* cadmium zinc selenide CdZn$_{2}$Se$_{3}$ (I-4m2, no. 119), neutral Zn-site vacancy (V$_{Zn}$), pure-element reservoirs, 30-atom supercell: PBEsol+D3(BJ) (remark: doubtful: it includes the strain energy of another functional's geometry) energy of formation 3.31 eV
* rubidium thallium iodide RbTlI$_{2}$ (R-3m, no. 166), (10-10)-oriented surface, 5.8 Å thin film: DFT (r2SCAN) (remark: doubtful: a label or description may not fit the structure that was computed) calculated E$_{gap}$ 3.22 eV
* lead oxide PbO$_{2}$ (I4/m, no. 87): DFT (PBEsol) (remark: doubtful: two programs disagree under PBEsol) calculated E$_{gap}$ 0.49 eV; vs experimental value: PbO2 (β, P42/mnm): optical gap 1.7 eV
* Y2HfO5 (Cmcm), (001) surface, 10.8 Å film: PET-OMAD-S (machine-learned potential) surface energy σ 1.38 J/m^2